oxygen vacancy in amorphous Ga–Zn–O (Ga:Zn = 5:1), mean value over the sites
functional: DD-PBE0 + transition-state theory with r2SCAN prefactors
remark: a learned potential made the glass; not checked against measurements; leaves out hops that are too fast for the theory, which lowers the mean
log10 of the lowest-barrier hop's rate per second (charge +2, the vacancy moves, at 100 °C): 3.2

O_i in a-InGaZnO4, mean value over the sites
functional: r2SCAN + transition-state theory
remark: a learned potential made the glass; not checked against measurements; it may sooner change its charge at some sites; a lower hop is often missed
log10 of the lowest-barrier hop's rate per second (charge -2, the spare oxide ion moves on, at 100 °C): 1.3
log10 of the lowest-barrier hop's rate per second (charge -2, the spare oxide ion moves on, at 250 °C): 4.7
log10 of the lowest-barrier hop's rate per second (charge -2, the spare oxide ion moves on, at 400 °C): 6.6

an interstitial N2 molecule in amorphous In-Ga-Zn oxide (In:Ga:Zn = 2:3:1), mean over sites beside voids
functional: r2SCAN + transition-state theory
remark: a learned potential made the glass; not checked against measurements; a lower hop is often missed; one hop doesn't show how mobile it is
log10 of the lowest-barrier hop's rate per second (charge 0, N2 moves to another place, at 100 °C): -15.4
log10 of the lowest-barrier hop's rate per second (charge 0, N2 moves to another place, at 250 °C): -7.4
log10 of the lowest-barrier hop's rate per second (charge 0, N2 moves to another place, at 400 °C): -2.9